a free-standing (101) film of 6 cation layers cut from tetragonal (P42/nmc) Hf0.5Zr0.5O2 (indexed on a 3.6 × 3.6 × 5.2 Å cell, Hf and Zr in alternate planes, bare, doped with 2 Nd for Hf and 1 O vacancy per 45 Å² cell, dopants in the second cation layer) was studied in PBEsol on r2SCAN+rVV10 geometries (remark: the same calculation in r2SCAN+rVV10 missed its lab check; the doped film is only metastable; includes the doped film's leaving its phase with the dopants in the middle), where its ΔE<sub>seg</sub> from the slab center, negative if favorable equals -0.128 eV per Nd.